First-principles data

Si-I, vanadium in an interstitial position / r2SCAN with HSE06 band edges (remark: a lower state may be missing; less sure for a partly filled d or f shell; a charge may not be stable) / acceptor ionization energy (0/-): 1.13 eV / (0/-) defect level below the bottom of the conduction band: 0.01 eV
4H-CSi [P63mc, No. 186], hydrogen in an interstitial position, lowest-energy configuration for each charge state / r²SCAN (remark: not checked against measurements) / (+/-) defect level above the top of the valence band: 1.34 eV / ∂(ε(+1/-1) − E_VBM)/∂P: 2 meV/GPa / rate of change with pressure of EC − ET for the (+1/-1) level: 1 meV/GPa
ordered In0.75Al0.25As [P-43m, No. 215], substitutional hafnium on the aluminum site, alloy with ordered site occupancies / r2SCAN+rVV10 with HSE06 band edges + a hydrogenic model with r2SCAN's band mass (remark: spin-orbit coupling matters here, and is left out; less sure for a partly filled d or f shell; this method missed its lab check) / (+/0) defect level above the top of the valence band: 1.03 eV / donor ionization energy (+/0): 0.00 eV
W_Se defect in freestanding single-layer 2H-WSe2 at −2% biaxial strain / HSE06 (remark: the same atoms are lower as another defect; such values missed their lab check) / (+/0) defect level above the top of the valence band: 0.77 eV / donor ionization energy (+/0): 1.38 eV / ε(+1/0) − E_vac: -4.63 eV / acceptor ionization energy (0/-): 1.82 eV / (0/-) defect level below the bottom of the conduction band: 0.33 eV / ε(0/-1) − E_vac: -3.58 eV
bixbyite In2O3 [Ia-3, No. 206], substitutional mercury on the indium site, lowest-energy configuration for each charge state / HSE06 (remark: not checked against measurements) / (+/0) defect level above the top of the valence band: 0.89 eV / ∂(ε(+1/0) − E_VBM)/∂P: 5 meV/GPa / rate of change with pressure of EC − ET for the (+1/0) level: 32 meV/GPa
C-for-Se substitution in a suspended 2H Janus WSSe monolayer / HSE06 (remark: such values missed their lab check) / acceptor ionization energy (0/-): 1.35 eV / (0/-) defect level below the bottom of the conduction band: 0.89 eV / ε(0/-1) − E_vac: -4.47 eV / (-/2-) defect level above the top of the valence band: 2.68 eV / (-/2-) defect level below the bottom of the conduction band: -0.44 eV / ε(-1/-2) − E_vac: -3.14 eV
rutile O2Sn, substitutional aluminum on the tin site, lowest-energy configuration for each charge state / HSEsol (remark: not checked against measurements) / acceptor ionization energy (0/-): 0.67 eV / ∂(ε(0/-1) − E_VBM)/∂P: -3 meV/GPa / rate of change with pressure of EC − ET for the (0/-1) level: 56 meV/GPa
BN [F-43m, No. 216], substitutional tungsten on the boron site / DD-RSH-CAM (remark: spin-orbit coupling matters here, and is left out; less sure for a partly filled d or f shell) / acceptor ionization energy (0/-): 6.16 eV / (0/-) defect level below the bottom of the conduction band: 0.38 eV